lithium beryllium silicate in I4̄, No. 82 by r²SCAN → formation energy -2.81 eV/atom
alpha-AlLiGeO₄ by r2SCAN+rVV10 → formation energy -2.54 eV/atom
Pd₅La in Cmmm, No. 65 by r²SCAN → formation energy -0.53 eV/atom
BiRhTh in P6₃mc, No. 186 by r2SCAN+rVV10 → formation energy -0.84 eV/atom